Simulation summary

Task: estimate the harmonic transition-state theory on r2SCAN+rVV10//rev-vdW-DF2 result for the reaction CH2CHCH2* → CH2CCH2* + H* on Si-terminated IrSi(011) (axes b < a < c) (remark: the same calculation in rev-vdW-DF2 missed its lab check on barriers).
Answer: log10 of the forward rate constant in s⁻¹ at 200 °C 0.5, log10 of the forward rate constant in s⁻¹ at 300 °C 2.7, log10 of the forward rate constant in s⁻¹ at 400 °C 4.3 and 300 °C reverse rate constant per site at unit coverages, log10(k/s⁻¹) 5.5

Task: estimate the rev-vdW-DF2 result for SiCl₃I(ads) → SiCl₂I(ads) + Cl(ads) on Si-terminated CoSi₂(111).
Answer: length of the breaking Cl-Si bond in the transition state 2.62 Å, imaginary frequency of the transition state (magnitude, rigid slab) 112 cm-1, net charge on the adsorbate at the saddle point (Bader partitioning) -0.60 e and zero-point energy contribution to the forward activation barrier -0.05 eV

Q: What does r²SCAN give for Ta on Hf's site in monoclinic HfO2 (P21/c) (in its lowest form at each charge) (remark: the supercell may bias an open shell's anisotropy; not checked against measurements)?
A: The dE_f/dε_∥ ((001) biaxial strain, tension positive, charge state -1, EF = E_VBM) is -30 meV/% and the linear coefficient of E_f(ε) for uniaxial stress in the [100] direction, ε > 0 in tension, charge state -1, εF at the VBM is -58 meV/%.

Q: What does harmonic transition-state theory on RPBE//rev-vdW-DF2 give for the reaction Rh(hfac)(CO)2* → Rh(CO)2* + hfac* on Rh(111) (hfac: hexafluoroacetylacetonate)?
A: The log10 of the forward rate constant in s⁻¹ at 200 °C is 3.8, the log10 of the forward rate constant in s⁻¹ at 300 °C is 5.4, the log10 of the forward rate constant in s⁻¹ at 400 °C is 6.5, the 300 °C reverse rate constant per site at unit coverages, log10(k/s⁻¹) is 6.3 and the log10 of the probability of reaction per surface impingement from the gas at 300 °C is -10.5.

Task: estimate the scalar-relativistic MP2 result for an isolated pair of neutral Co and In atoms (lowest electronic state found, relative to the separate atoms) (remark: not checked against measurements).
Answer: interatomic potential energy U(r) at r = 0.8 Å 372.0 eV, interatomic potential energy U(r) at r = 0.9 Å 235.8 eV, interatomic potential energy U(r) at r = 1 Å 151.4 eV, interatomic potential energy U(r) at r = 1.1 Å 97.55 eV, interatomic potential energy U(r) at r = 1.3 Å 39.57 eV and interatomic potential energy U(r) at r = 2 Å -0.298 eV

Q: What does optB88-vdW//rev-vdW-DF2 give for the reaction SiH₃SiH₂SiH₂* → SiH₃SiH₂* + SiH₂* on Si-terminated MnP-type RhSi(011) (axes b < a < c) (remark: not checked against measurements; an adsorbate has partly split)?
A: The energy of reaction with all species adsorbed separately is -0.70 eV.

Task: estimate the ωB97M-V//PBE0-D3(BJ) result for the gas-phase reaction AsH2(OtBu) → AsH + tBuOH (remark: not checked against measurements; the products need a change of spin).
Answer: Δ‡H at 298 K (one step) 205.1 kJ/mol, Δ‡G (one step, 298 K, 1 bar) 205 kJ/mol, Δ‡G (one step, 500 K, 1 bar) 205 kJ/mol and Δ‡G (one step, 700 K, 1 bar) 205 kJ/mol

Q: What does r2SCAN+rVV10 give for the reaction RuO4 → RuO3* + O* at a full inhibitor layer of benzotriazole (bound by benzotriazole → C6H4N3* + ½ H2; 4.7 per nm²), less one molecule per cell, on bare Cu(111) surface (in-plane cell area 1.48 nm²) (remark: not checked against measurements; from a constrained structure, not a true saddle; its electronic state is in doubt; the inhibitors move aside, over an unknown barrier; the top may be a constrained point on the way into the layer)?
A: The ETS relative to the separated reactants is -0.54 eV and the shift of the transition-state energy by the inhibitor, inhibited less uninhibited surface, each at its best site is 2.26 eV.

Q: What does RPBE ΔSCF on r2SCAN+rVV10 geometries give for a surface Ir atom (bonded to H and 9 Ir, and to Si of the adsorbate; 0.2 Å above the adsorbate-free surface's top heavy atom) beside reacted SiHMe3 (split into C3H9Si (on Ir) and H (on Ir)) on pristine Ir(111) (coverage 0.98 × 10¹⁴ cm⁻²) (remark: its lab check passed, but had no case like this; other products may be lower)?
A: The Ir 4f7/2 core-electron binding energy (CEBE) from EF on a scale anchored to one measured line is 60.42 eV and the Ir 4f7/2 binding energy shift relative to the substrate peak is -0.39 eV.

Task: estimate the optB88-vdW//rev-vdW-DF2 result for the reaction Ta(N(CH3)2)3(NH3)* → Ta(HN(CH3)2)(N(CH3)2)2(NH2)* on N-terminated ε-TaN(10-11) (remark: this method puts whole depositions too far uphill).
Answer: energy of reaction with all species adsorbed separately -0.26 eV

Task: estimate the transition-state theory on r2SCAN+rVV10 result for the reaction O-SiMe3* + N2O → O-SiMe2(OMe)* + N2 (oxidant's insertion; following O-H* + SiMe3(NMe2) → O-SiMe3* + HNMe2; the grafted Si is bonded to one O of the surface) on α-cristobalite SiO₂(101) terminated by 4.9 non-geminal single silanol groups per nm² (in-plane supercell area 1.63 nm²) (remark: not checked against measurements).
Answer: log10 of the rate in s⁻¹ per unoccupied site for gas-phase reactant at 1 Torr crossing the barrier at 100 °C -29.7, log10 of the rate in s⁻¹ per unoccupied site for gas-phase reactant at 1 Torr crossing the barrier at 200 °C -23.0, log10 of the rate in s⁻¹ per unoccupied site for gas-phase reactant at 1 Torr crossing the barrier at 300 °C -18.6, log10 of the rate in s⁻¹ per unoccupied site for gas-phase reactant at 1 Torr crossing the barrier at 400 °C -15.5, log10[k(100 °C)/s⁻¹], starting from the adsorbed state -23.3 and log10[k(200 °C)/s⁻¹], starting from the adsorbed state -15.9

Q: What does HSE06//r2SCAN+rVV10 give for fluorinated rutile TiO2(110), with 5.2 terminal F and 5.2 bridging F per nm² (remark: this level lies at the slab's back; the surface is metastable, as it has a lower form; a thin slab's edges, which may be those of its other face)?
A: The EV relative to E_vac is -9.92 eV and the conduction band minimum relative to the vacuum level is -6.65 eV.

Task: estimate the r²SCAN result for the layered hexagonal polymorph of Al₀.₇₅Sc₀.₂₅N (kept unbuckled) with magnesium on 12.5% of the metal sites and 4.17% of the nitrogen sites vacant for charge balance (stress-free, Al₃₀Sc₁₂Mg₆N₄₆ SQS supercell, one configuration) (remark: the same calculation in HSE06 missed its lab check).
Answer: calculated band-gap energy (counting any defect levels) 0.99 eV

Q: What does DD-PBE0 give for V_O in a-Ga-Zn-O (Ga:Zn = 5:1) (174-atom supercell, sample 3, EF at the CBM, referenced to ½O₂) (remark: a learned potential made the glass; not checked against measurements; corrected for the glass's own relaxation)?
A: The E_form (q = +2, most stable site) is 4.23 eV.

Task: estimate the PBE0-D3(BJ) result for the gas-phase reaction InMe2(NMe2) → InMe2 + NMe2 (remark: not checked against measurements).
Answer: DH_298 (bond dissociation enthalpy) 249.7 kJ/mol and reaction entropy at a temperature of 298 K and a pressure of 1 bar 191 J/(mol K)

Q: What does HSE06 give for a H interstitial in ordered Hf₀.₅Zr₀.₅O₂ (Pc, #7) (chemically ordered alloy, most stable configuration at every charge state) (remark: not checked against measurements)?
A: The ΔE^f (q = -1, EF = Ev, hydrostatic, ΔV/V0 = -1.5%) is 60 meV, the ΔE^f (q = -1, EF = Ev, hydrostatic, ΔV/V0 = +1.5%) is -52 meV, the ΔE_form (-2% biaxial strain, (001) plane, q = -1, EF at VBM) is -5 meV, the ΔE_form (+2% biaxial strain, (001) plane, q = -1, EF at VBM) is -41 meV, the ΔE^f (q = -1, EF = Ev, σ ∥ [100], ε = -1%) is -46 meV and the ΔE^f (q = -1, EF = Ev, σ ∥ [100], ε = +1%) is 42 meV.

Task: estimate the r²SCAN result for an Er atom occupying an Al lattice site in α-alumina (R-3c, #167).
Answer: Bader charge on Er for defect charge state q = 0 2.14 e

Q: What does HSE06 give for an Os interstitial in diamond cubic silicon (Fd-3m, #227) (charge 0, spin 1, about Td symmetry, nucleus: Si with 4 Si at 2.35 to 2.39 Å and 1 Os at 2.71 Å, 2.71 Å from the atom with the most spin, mean of 6 alike) (remark: rough, as it's sensitive to the k-mesh; the isotropic part lacks core polarization)?
A: The ²⁹Si HFC Axx (principal value of smallest magnitude) is 6.03 MHz, the ²⁹Si A-tensor principal component of second-largest magnitude is 6.05 MHz and the largest-magnitude principal component of A(²⁹Si) is 7.48 MHz.

Q: What does transition-state theory on optB88-vdW//r2SCAN+rVV10 give for the reaction N-H* + SiHCl3 → N-SiHCl2* + HCl on amorphous Si₃N₄ with 4.3 NH₂ and 4.3 NH per 100 Å² of surface (1.16 nm² supercell, gas pressure 10 Pa) (remark: r2SCAN+rVV10 missed its lab check on sticking probabilities; its edge-sharing tetrahedra may be unusually reactive; one patch of a glass that a learned potential made; the slab has a lower form)?
A: The log10 of the reactive uptake coefficient at 250 °C is -1.5.

Q: What does r2SCAN-D4//ωB97X-D3(BJ) give for the gas-phase dissociation GaMe3(PH3) → GaMe3 + PH3 (remark: not checked against measurements)?
A: The bond dissociation energy at 0 K is 0.33 eV.

Task: estimate the optB86b-vdW result for a pair of identically oriented InSe monolayers undergoing interlayer slip from AbbA BccB to AbbA CaaC stacking (compressive normal stress of 8 GPa across the layers, letters run bottom to top, capital letters denote anions) (remark: the same calculation in r2SCAN+rVV10 missed its lab check; sensitive to the choice of valence shells).
Answer: shear domain wall thickness in the FK model 1.40 nm

Task: estimate the r2SCAN-D4//ωB97X-D3(BJ) result for gaseous ZrClBr (name: bromochlorozirconium) (remark: not checked against measurements; a ground state's spin is unsure).
Answer: EA_adiab 1.37 eV and first VDE of the corresponding monoanion 1.42 eV

Q: What does harmonic transition-state theory on optB88-vdW//rev-vdW-DF2 give for the reaction SiBr2I2* → SiBr2I* + I* on Si-terminated NbSi2(10-12) (remark: the same calculation in rev-vdW-DF2 missed its lab check on barriers)?
A: The log10 of the forward rate constant in s⁻¹ at 200 °C is 12.7, the log10 of the forward rate constant in s⁻¹ at 300 °C is 12.7, the log10 of the forward rate constant in s⁻¹ at 400 °C is 12.7, the 300 °C reverse rate constant per site at unit coverages, log10(k/s⁻¹) is -1.3 and the log10 of the probability of reaction per surface impingement from the gas at 300 °C is 0.0.

Q: What does r²SCAN give for an O atom (bonded to 4 In; 2.57 Å from the defect) at interstitial H (charge -1; as a hydroxyl; nearest metals In at 2.3 Å, Zn at 2.3 Å, In at 2.4 Å, In at 2.5 Å and In at 2.9 Å) in amorphous In-Zn oxide (In:Zn = 2:1) (remark: not checked against measurements; a learned potential made the glass; it may ionize in a larger cell; metals trap two of the electrons, and in HSE06 such forms are almost never as stable as charge +1; includes a lasting rearrangement of the glass; without the cell's charged background, about 0.2 eV higher per unit of positive charge; with the core hole its sign may differ)?
A: The O 1s BE shift (initial state only) vs. mean O BE of the defect-free film is -0.53 eV and the O 1s binding energy shift in the initial-state approximation, relative to the same atom without the defect is 0.13 eV.

Q: What does harmonic transition-state theory on r2SCAN+rVV10//rev-vdW-DF2 give for the reaction Al(CH3CH(CH2)CH3)2F* → Al(CH3CH(CH2)CH3)2* + F* on Al-terminated Al3Ta(110) (remark: the same calculation in rev-vdW-DF2 missed its lab check on barriers)?
A: The log10 of the forward rate constant in s⁻¹ at 200 °C is 5.2, the log10 of the forward rate constant in s⁻¹ at 300 °C is 6.7, the log10 of the forward rate constant in s⁻¹ at 400 °C is 7.7, the 300 °C reverse rate constant per site at unit coverages, log10(k/s⁻¹) is 12.8 and the log10 of the probability of reaction per surface impingement from the gas at 300 °C is 0.0.

Q: What does rev-vdW-DF2 give for Mo(HF)N bound to the (001) face of β-Mo₂N terminated by both molybdenum and nitrogen (remark: some starts fell apart, so it may be short-lived)?
A: The net Bader charge of the adsorbate is -0.56 e, the work function shift on adsorption at 1 adsorbate per 1.08 nm² is 0.14 eV and the highest harmonic vibrational frequency of the adsorbate is 2265 cm-1.

Task: estimate the scalar-relativistic r2SCAN result for the tin–tungsten neutral-atom pair in isolation (lowest state found, E_int/Vnn, with Vnn the nuclear repulsion energy) (remark: not checked against measurements).
Answer: screening function at an interatomic distance of 0.4 Å 0.0612, screening function at an interatomic distance of 0.45 Å 0.0475, screening function at an interatomic distance of 0.5 Å 0.0376, screening function at an interatomic distance of 0.6 Å 0.0245, screening function at an interatomic distance of 0.7 Å 0.0164 and screening function at an interatomic distance of 0.8 Å 0.0110

Task: estimate the r2SCAN+rVV10 result for polar orthorhombic HfO₂ (space group 29) with cation-site Ba at 3.12% and compensating O vacancies on 1.56% of the O sublattice (film orientation (111), +2% biaxial strain, single quasi-random Hf₃₁BaO₆₃ supercell, lowest unconstrained path located for switching 32 formula units) (remark: not checked against measurements).
Answer: ferroelectric switching barrier 34.2 meV per formula unit

Q: What does ωB97M-V//PBE0-D3(BJ) give for the gas-phase reaction Ru(PhEt)(tBu-dad) → Ru(tBu-dad) + PhEt (PhEt: ethylbenzene, tBu-dad: 1,4-di-tert-butyl-1,4-diazabutadiene) (remark: not checked against measurements; a ground state's spin is unsure)?
A: The DH_298 (bond dissociation enthalpy) is 279.5 kJ/mol, the Gibbs energy change on reaction at 298 K and 1 bar is 206 kJ/mol, the Gibbs energy change on reaction at 500 K and 1 bar is 158 kJ/mol and the Gibbs energy change on reaction at 700 K and 1 bar is 111 kJ/mol.

Q: What does a collision-limit estimate on ωB97M(2)//PBE0-D3(BJ) give for the gas-phase reaction AlMeCl2(py) → AlMeCl2 + pyridine (py: pyridine) (remark: not checked against measurements)?
A: The maximum possible log10 k∞ at 200 °C, k∞ in s⁻¹ is 2.3, the maximum possible log10 k∞ at 300 °C, k∞ in s⁻¹ is 5.1 and the maximum possible log10 k∞ at 400 °C, k∞ in s⁻¹ is 7.1.

Q: What does RPBE//r2SCAN+rVV10 give for the etch step (*Ge)3GeCl + MeOH(g) → (*Ge)3Ge(OCH3) + HCl(g) (MeOH replacing Cl) on (111)-oriented germanium in which every top surface atom carries one Cl atom (A_cell = 1.25 nm²) (remark: not checked against measurements)?
A: The initial-state adsorption energy Ead (negative for binding) is 0.11 eV, the relative energy of the separated products (separated reactants = 0) is 0.59 eV, the energy of the adsorbed products relative to the separated reactants is 0.77 eV and the energy required to desorb the volatile reaction product is -0.18 eV.

Q: What does r²SCAN give for a Ga atom (bonded to 4 O; 3.19 Å from the defect) at interstitial H (charge -1; as H on metal; nearest metals Zn at 1.6 Å, Zn at 1.7 Å, Zn at 2.9 Å, Ga at 3.2 Å and In at 3.5 Å) in amorphous mixed oxide of indium, gallium and zinc in the atomic proportions 1:1:4 (remark: not checked against measurements; a learned potential made the glass; usually not the lowest form at this charge; includes a lasting rearrangement of the glass; without the cell's charged background, about 0.2 eV higher per unit of positive charge; with the core hole its sign may differ)?
A: The Ga 1s BE shift (initial state only) vs. mean Ga BE of the defect-free film is 0.20 eV and the Ga 1s binding energy shift in the initial-state approximation, relative to the same atom without the defect is 0.12 eV.